{"formula": "NH₂/NH-terminated amorphous Si₃N₄ (4.3 NH₂/nm², 4.3 NH/nm²)", "case": "reaction [C5H7O2]* + Ru(EtCp)(NC4H4) → EtCp* + [C5H7O2]Ru(NC4H4) (Ru(EtCp)(NC4H4) = (ethylcyclopentadienyl)(pyrrolyl)ruthenium) at a full inhibitor layer of acetylacetone (enol) (bound by Hacac + NH2* → C5H7O2* + NH3; 3.4 per nm²), less one molecule per cell,, 1.16 nm² cell", "xc": "ωB97M-V//r2SCAN+rVV10", "remark": "not checked against measurements; from a constrained structure, not a true saddle; its edge-sharing tetrahedra may be unusually reactive; one patch of a glass that a learned potential made; the slab has a lower form", "transition-state energy relative to the separated reactants [eV]": 5.66, "reaction barrier from the adsorbed state [eV]": 6.67}
{"formula": "alpha-cristobalite SiO₂ (101) surface, single silanol coverage 4.9 /nm²", "case": "reaction O-Ta(NMe2)4* + H → O-Ta(NMe2)3* + HNMe2 (ligand's removal by a hydrogen atom; following O-H* + Ta(NMe2)5 → O-Ta(NMe2)4* + HNMe2; the grafted Ta is bonded to one O of the surface), 1.63 nm² cell", "xc": "HSE06-D3(BJ)//r2SCAN+rVV10 with a ωB97M-V cluster correction", "remark": "not checked against measurements", "transition-state energy relative to the separated reactants [eV]": -0.30}
{"formula": "amorphous HfO₂ with 6.7 OH/nm²", "case": "reaction O-H* + Hf(MeCp)2Me(OMe) → O-Hf(MeCp)2Me* + MeOH (Hf(MeCp)2Me(OMe) = methoxo(methyl)bis(methylcyclopentadienyl)hafnium) at a full inhibitor layer of acetylacetone (enol) (bound by Hacac + OH* → C5H7O2* + H2O; 3.3 per nm²), 1.19 nm² cell", "xc": "ωB97M-V//r2SCAN+rVV10", "remark": "not checked against measurements; a higher saddle may lie on the way; a lower path may exist; a spectator ligand has slipped on or left its metal; a surface atom is drawn up, over an unknown barrier; an unconfirmed saddle; one patch of a glass that a learned potential made", "transition-state energy relative to the separated reactants [eV]": 2.69, "reaction barrier from the adsorbed state [eV]": 3.55, "shift of the transition-state energy by the inhibitor, inhibited less uninhibited surface, each at its best site [eV]": 3.44}
{"formula": "pristine Ru(0001)", "case": "reaction [S]* + HfCl4 → Cl* + [S]HfCl3* at a full inhibitor layer of benzenethiol (bound by PhSH → C6H5* + S* + ½ H2; 1.9 per nm²), 1.57 nm² cell", "xc": "optB88-vdW//r2SCAN+rVV10", "remark": "not checked against measurements; an unconfirmed saddle", "transition-state energy relative to the separated reactants [eV]": -0.42, "reaction barrier from the adsorbed state [eV]": 0.37}
{"formula": "pristine W(110)", "case": "reaction Hf(NMe2)4 → C8H23HfN4* + H* (by C-H scission; Hf(NMe2)4 = tetrakis(dimethylamido)hafnium) at a full inhibitor layer of bis(dimethylamino)dimethylsilane (bound by SiMe2(NMe2)2 → SiC4H12N* + C2H6N*; 1.3 per nm²), less one molecule per cell,, 1.48 nm² cell", "xc": "r2SCAN+rVV10", "remark": "not checked against measurements", "transition-state energy relative to the separated reactants [eV]": -2.05, "reaction barrier from the adsorbed state [eV]": 0.38, "shift of the transition-state energy by the inhibitor, inhibited less uninhibited surface, each at its best site [eV]": 1.57, "reaction energy with the products still adsorbed, referenced to the separated reactants [eV]": -2.94}
{"formula": "TiN(100) (clean surface)", "case": "reaction Mo(PhEt)2 → C16H19Mo* + H* (by C-H scission, on the surface's metal atoms; Mo(PhEt)2 = bis(ethylbenzene)molybdenum) at a full inhibitor layer of trimethoxy(propyl)silane (bound by Si(nPr)(OMe)3 → SiC5H13O2* + CH3O*; 1.7 per nm²), less one molecule per cell,, 1.78 nm² cell", "xc": "optB88-vdW//r2SCAN+rVV10", "remark": "not checked against measurements; an unconfirmed saddle; its electronic state is in doubt", "transition-state energy relative to the separated reactants [eV]": 0.14, "reaction barrier from the adsorbed state [eV]": 1.31, "shift of the transition-state energy by the inhibitor, inhibited less uninhibited surface, each at its best site [eV]": 0.25}
{"formula": "amorphous Al2O3 with 7.2 OH per nm²", "case": "reaction [C4H12NSi]* + Mo(PhEt)2 → [C4H12NSi]Mo(PhEt)* + PhEt (Mo(PhEt)2 = bis(ethylbenzene)molybdenum) at a full inhibitor layer of bis(dimethylamino)dimethylsilane (bound by SiMe2(NMe2)2 + H* → SiC4H12N* + C2H7N; 1.8 per nm²), 1.11 nm² cell", "xc": "optB88-vdW//r2SCAN+rVV10", "remark": "not checked against measurements; from a constrained structure, not a true saddle; one patch of a glass that a learned potential made; the slab has a lower form", "transition-state energy relative to the separated reactants [eV]": 1.01}
{"formula": "adsorbate-free (010) face of NiSi (Miller indices referred to the Pnma cell with b shortest)", "case": "reaction [C6H5N]H* + HfCl4 → [C6H5N]HfCl3* + HCl at a full inhibitor layer of aniline (bound by aniline → C6H6N* + H*; 2.7 per nm²), 1.13 nm² cell", "xc": "optB88-vdW//r2SCAN+rVV10", "remark": "not checked against measurements; from a constrained structure, not a true saddle; the slab has a lower form", "transition-state energy relative to the separated reactants [eV]": 0.83, "reaction barrier from the adsorbed state [eV]": 2.02}
{"formula": "amorphous Si₂₈B₂₄N₅₄C₈H₁₀ cell representing SiBCN with 8 at.% H", "case": "reaction Si-C + HBr → Si-Br + H-C of one molecule with one Si-C bond, at one 1.93 Å bond picked for a low transition state, with the attacked Si bonded to 3 N and 1 C, and the leaving C to 2 B and 2 Si at angles of 95°, 112° and 129° to the bond", "xc": "r2SCAN on r2SCAN+rVV10 geometries", "remark": "barely checked against measurements; the glass is a bond-switching model; this glass's gap and easiest reactions may be those of defects; probably about 0.2 eV too low, to judge by coupled cluster on molecules", "ETS (vs. free gas + empty glass) [eV]": 1.40, "Ea (from the molecule's lowest state next to the bond) [eV]": 1.59}
{"formula": "pristine Cu(111)", "case": "reaction HfCp(NMe2)3 → Hf(C5H5)(NMe2)2* + NMe2* (HfCp(NMe2)3 = (cyclopentadienyl)tris(dimethylamido)hafnium) at a full inhibitor layer of 2,2,6,6-tetramethyl-3,5-heptanedione (enol) (bound by Hthd → C11H19O2* + ½ H2; 1.3 per nm²), 1.48 nm² cell", "xc": "rev-vdW-DF2//r2SCAN+rVV10", "remark": "not checked against measurements; an unconfirmed saddle; the inhibitors move aside, over an unknown barrier", "transition-state energy relative to the separated reactants [eV]": 1.41, "reaction barrier from the adsorbed state [eV]": 2.20, "shift of the transition-state energy by the inhibitor, inhibited less uninhibited surface, each at its best site [eV]": 1.61}
{"formula": "amorphous Si₄₀O₄₀N₁₈C₁₀H₁₄ cell representing SiOCN with 11 at.% H", "case": "reaction Si-C + HF → Si-F + H-C of one molecule with one Si-C bond, at one 1.84 Å bond picked for a low transition state, with the attacked Si bonded to 2 O, 1 N and 1 C, and the leaving C to 4 Si at angles of 96°, 103° and 119° to the bond", "xc": "PBE0-D3(BJ) on r2SCAN+rVV10 geometries", "remark": "barely checked against measurements; the glass is a bond-switching model; other bonds change too; probably about 0.2 eV too low, to judge by coupled cluster on molecules; the highest of 2 saddles; the H passes by way of another atom; a higher saddle may lie on the way", "ETS (vs. free gas + empty glass) [eV]": 1.00, "Ea (from the molecule's lowest state next to the bond) [eV]": 1.49}
{"formula": "glassy Si₄O₅N₂", "case": "reaction Si-O + H2O → Si-OH + H-O of one molecule with one Si-O bond, at one 1.64 Å bond picked for a low transition state, with the attacked Si bonded to 3 O and 1 N, and the leaving O to 2 Si at an angle of 94° to the bond", "xc": "r2SCAN on r2SCAN+rVV10 geometries", "remark": "barely checked against measurements; a learned potential made the glass; probably about 0.2 eV too low, to judge by coupled cluster on molecules", "ETS (vs. free gas + empty glass) [eV]": 0.40, "Ea (from the molecule's lowest state next to the bond) [eV]": 0.79}
{"formula": "hydroxylated (1̄11) surface of monoclinic ZrO₂, with 4.5 bridging OH groups per nm²", "case": "reaction O-H* + Hf(NMe2)4 → O-Hf(NMe2)3* + HNMe2 (Hf(NMe2)4 = tetrakis(dimethylamido)hafnium) at a full inhibitor layer of butylphosphonic acid (bound by BuPO3H2 + OH* → PC4H10O3* + H2O; 4.5 per nm²), less one molecule per cell,, 1.33 nm² cell", "xc": "HSE06-D3(BJ)//r2SCAN+rVV10", "remark": "not checked against measurements; a higher saddle may lie on the way; an unconfirmed saddle; the reference layer relaxed to a lower form", "transition-state energy relative to the separated reactants [eV]": 0.82, "reaction barrier from the adsorbed state [eV]": 1.73, "shift of the transition-state energy by the inhibitor, inhibited less uninhibited surface, each at its best site [eV]": 3.53}
{"formula": "pristine Mo(110)", "case": "reaction Hf(NMe2)4 → Hf(NMe2)3* + NMe2* (Hf(NMe2)4 = tetrakis(dimethylamido)hafnium) at a full inhibitor layer of butanal (bound by butanal → C4H7O* + ½ H2; 5.9 per nm²), 1.54 nm² cell", "xc": "r2SCAN+rVV10", "remark": "not checked against measurements; from a constrained structure, not a true saddle", "transition-state energy relative to the separated reactants [eV]": 5.09, "reaction barrier from the adsorbed state [eV]": 5.70, "shift of the transition-state energy by the inhibitor, inhibited less uninhibited surface, each at its best site [eV]": 8.29}